Simulation summary

Formula, Symmetry, System, Theory, Result
Fe3Ta2Sc2Ge, Pn-3m, element: Ge, "a learned potential, harmonic, on a structure that the potential relaxed and DFT didn't", "lowest optical phonon at Γ (negative if imaginary) by a learned potential 64 cm⁻¹; highest phonon at Γ without the LO shift by a learned potential 330 cm⁻¹; lowest phonon among the waves that double the cell (negative if imaginary) by a learned potential 69 cm⁻¹; most imaginary phonon (negative, or 0 if there is none) by a learned potential 0 cm⁻¹; top of the phonon spectrum by a learned potential 331 cm⁻¹; mean phonon frequency by a learned potential 176 cm⁻¹"
In2Ba6NaO6, I4/mmm, -, "a learned potential, harmonic, on a structure that the potential relaxed and DFT didn't", "lowest optical phonon at Γ (negative if imaginary) by a learned potential 29 cm⁻¹; highest phonon at Γ without the LO shift by a learned potential 394 cm⁻¹; lowest phonon among the waves that double the cell (negative if imaginary) by a learned potential -11 cm⁻¹; most imaginary phonon (negative, or 0 if there is none) by a learned potential -11 cm⁻¹; top of the phonon spectrum by a learned potential 398 cm⁻¹"
V3AlO9, C2/c, element: V, "a learned potential, harmonic, on a structure that the potential relaxed and DFT didn't", lowest optical phonon at Γ (negative if imaginary) by a learned potential 34 cm⁻¹; highest phonon at Γ without the LO shift by a learned potential 1053 cm⁻¹; lowest phonon among the waves that double the cell (negative if imaginary) by a learned potential 13 cm⁻¹; top of the phonon spectrum by a learned potential 1071 cm⁻¹
BeHg2Cl4, Pnma, -, "a learned potential, harmonic, on a structure that the potential relaxed and DFT didn't", "lowest optical phonon at Γ (negative if imaginary) by a learned potential -15 cm⁻¹; highest phonon at Γ without the LO shift by a learned potential 622 cm⁻¹; lowest phonon among the waves that double the cell (negative if imaginary) by a learned potential -13 cm⁻¹; most imaginary phonon (negative, or 0 if there is none) by a learned potential -15 cm⁻¹; top of the phonon spectrum by a learned potential 673 cm⁻¹"